| formula | space group | system | functional | result |
|---|---|---|---|---|
| AgCuHgGeTe4 | Ama2 | - | DFT-LDA | density of states within about 0.4 eV of the Fermi level 0.420 states/eV per atom |
| V2CrIr9 | P4/mmm | - | HSE | density of states within about 0.4 eV of the Fermi level 0.474 states/eV per atom; spin polarisation near the Fermi level 34.24 %; largest spin moment on one atom 2.993 μB |
| CuSn3O4 | P4mm | (001) in-plane biaxial strain of +2% | r²SCAN+rVV10 | density of states within about 0.4 eV of the Fermi level 0.229 states/eV per atom; energy relative to the unstrained cell 8.209 meV/atom; mean in-plane stress, positive in tension 4.034 GPa |
| MnNi5Ag6 | Immm | - | vdW-DF-cx | density of states within about 0.4 eV of the Fermi level 1.113 states/eV per atom; spin polarisation near the Fermi level -29.01 %; largest spin moment on one atom 3.754 μB |
| Ca2CoCuO4 | Immm | Immm ordering, 50% unlike pairs | r²SCAN | density of states within about 0.4 eV of the Fermi level 0.320 states/eV per atom; spin polarisation near the Fermi level -67.90 %; largest spin moment on one atom 2.601 μB |
| Mn5B6 | Cmmm | no spin | r²SCAN | density of states within about 0.4 eV of the Fermi level 0.937 states/eV per atom; energy relative to the ferromagnetic start 535.9 meV per Mn atom |
| NbPdSi | Pnma | +2.4% biaxial strain parallel to (010), zero out-of-plane strain | r²SCAN+SOC | density of states within about 0.4 eV of the Fermi level 0.543 states/eV per atom |
| Cu9In2Ge | P4/mmm | (110) in-plane biaxial strain of +1% | GGA-PBEsol | density of states within about 0.4 eV of the Fermi level 0.308 states/eV per atom; energy relative to the unstrained cell 1.681 meV/atom; mean in-plane stress, positive in tension 2.202 GPa |
| Zr8NiPtGa2 | P422 | - | r²SCAN | density of states within about 0.4 eV of the Fermi level 1.137 states/eV per atom; shear modulus (Hill average) 22.40 GPa; Young's modulus (Hill average) 63.31 GPa; elastic constant C11 174.0 GPa; elastic constant C12 113.2 GPa; elastic constant C13 87.71 GPa |
| Nb2MoAl | Pm-3m | - | MS1 | density of states within about 0.4 eV of the Fermi level 0.750 states/eV per atom; energy relative to the Fm-3m order -46.01 meV/atom |
| Zr4Pt4SiGe3 | Pm | - | GGA-PBEsol | density of states within about 0.4 eV of the Fermi level 0.282 states/eV per atom; shear modulus (Hill average) 96.03 GPa; Young's modulus (Hill average) 246.5 GPa; Poisson's ratio (Hill average) 0.283; longitudinal speed of sound in a polycrystal 5.236 km/s; transverse speed of sound in a polycrystal 2.878 km/s |
| Zr4Ir4Si3Ge | Pm | - | r²SCAN+SOC | density of states within about 0.4 eV of the Fermi level 0.506 states/eV per atom |
| plutonium dodecaboride | Fm-3m | uniaxial strain ε = +2% along [001] | PBEsol+SOC | density of states within about 0.4 eV of the Fermi level 0.268 states/eV per atom; largest spin moment on one atom 3.787 μB; largest orbital moment on one atom, in size 1.516 μB |
| Nb3Mo2Ru | Cmmm | +1.5% biaxial strain in the (001) plane | r²SCAN | density of states within about 0.4 eV of the Fermi level 0.556 states/eV per atom; energy relative to the unstrained cell 10.12 meV/atom; mean in-plane stress, positive in tension 6.636 GPa |
| TiSn3S4Se4 | Pm | +3% uniaxial strain along [010] | TM | density of states within about 0.4 eV of the Fermi level 0.257 states/eV per atom |
| ordered PtGe0.5Sn0.5 | Pmmn | - | r²SCAN | density of states within about 0.4 eV of the Fermi level 0.373 states/eV per atom |